Calculated properties

| crystal | space group | case | method | remark | result |
|---|---|---|---|---|---|
| Mo interstitial in a-HfAl$_{2}$O$_{5}$ | - | charge +5, mean over cells' lowest sites | r²SCAN | this method missed its lab check; a learned potential made the glass | nearest-neighbor distance of Mo 1.85 angstrom |
| extra Mo atom in fluorosilicate glass (SiOF) with 7% F | - | charge +2, mean over cells' lowest sites | r²SCAN | this method missed its lab check; the glass is a bond-switching model | nearest-neighbor distance of Mo 2.17 angstrom |
| Si | Fd-3m | interstitial Mo at the 30° Shockley partial, Burgers vector 1/6⟨112⟩, line along ⟨110⟩, glide plane (111), core structure: glide set, with its core atoms paired along the line, one defect per 15.4 Å of line | r²SCAN | - | nearest-neighbor distance of Mo at the dislocation core, charge state 0 2.4 angstrom; Löwdin charge on Mo at the dislocation core in charge state 0 0.12 e; separation between the most favourable binding site and the centre of the dislocation core in charge state 0 5.1 angstrom; excess Voronoi volume of its most stable site in the clean dislocation core, for charge state 0 2.7 % |
| Rh | Fm$\bar{3}$m, No. 225 | substitutional Mo on the Rh site at the 1/2⟨110⟩ edge dislocation, Burgers vector 1/2⟨110⟩, line along ⟨112⟩, glide plane (111), one defect per 9.3 Å of line | PBEsol | - | shortest interatomic distance to Mo in the bulk crystal 2.66 angstrom; Löwdin atomic charge on Mo (bulk) 0.25 e |
| one additional Mo atom in an H-free amorphous SiOC network with 9% C | - | charge 0, mean over cells' lowest sites | r²SCAN | this method missed its lab check; the glass is a bond-switching model | nearest-neighbor distance of Mo 2.04 angstrom |
| borosilicate glass with four B for every 15 Si, containing one interstitial Mo atom | - | charge +3, mean over cells' lowest sites | r²SCAN | this method missed its lab check; the glass is a bond-switching model | nearest-neighbor distance of Mo 2.13 angstrom |
| Cu | Fm$\bar{3}$m, No. 225 | substitutional Mo on the Cu site at the 1/2⟨110⟩ edge dislocation, Burgers vector 1/2⟨110⟩, line along ⟨112⟩, glide plane (111), one defect per 8.7 Å of line | PBEsol | - | shortest interatomic distance to Mo in the bulk crystal 2.56 angstrom; Löwdin atomic charge on Mo (bulk) -0.52 e |